Calculated properties

acid–base equilibrium [Co(C₆H₅N₃)(H₂O)₅]³⁺ ⇌ H⁺ + [Co(C₆H₅N₃)(OH)(H₂O)₄]²⁺ in aqueous medium, ligand, in any protonation state: benzotriazole; ωB97M-V/SMD//B3LYP-D4 with no outer waters and a literature proton hydration energy (remark: this method missed its lab check; the method's mean absolute error on like measurements is 4.1 log units); negative base-10 logarithm of the acid dissociation constant at 25 °C: -4.8; standard free energy of reaction (ΔG°_r, 25 °C): -27.6 kJ mol⁻¹
the aqueous equilibrium [B(C2O4)(OH)(H2O)] ⇌ [B(C2O4)(OH)2]⁻ + H⁺, ligand, in any protonation state: oxalate; ωB97M-V/SMD//B3LYP-D4 with no outer waters and a literature proton hydration energy (remark: this method missed its lab check; the method's mean absolute error on like measurements is 4.1 log units); negative base-10 logarithm of the acid dissociation constant at 25 °C: -7.6; standard free energy of reaction (ΔG°_r, 25 °C): -43.3 kJ mol⁻¹
aqueous equilibrium [Cd(C6H6O7)(H2O)3] + 2 H2O ⇌ [Cd(C6H5O7)(H2O)5]⁻ + H⁺, ligand, in any protonation state: citrate; PBE0-D3(BJ)/SMD//B3LYP-D4 with 12 explicit outer waters (remark: the same calculation in ωB97M-V/SMD missed its lab check; the method's mean absolute error on like measurements is 2.2 log units); negative base-10 logarithm of the acid dissociation constant at 25 °C: 4.6
aqueous conversion of Ru(C₃H₂O₄)(H₂O)₄ and H₂O into the Ru(C₃H₂O₄)(OH)(H₂O)₄⁻ anion and H⁺, ligand, in any protonation state: malonate; ωB97M-V/SMD//B3LYP-D4 with 12 explicit outer waters plus a DLPNO-CCSD(T) correction found without them (remark: the same calculation in ωB97M-V/SMD missed its lab check; the method's mean absolute error on like measurements is 1.9 log units); negative base-10 logarithm of the acid dissociation constant at 25 °C: 15.2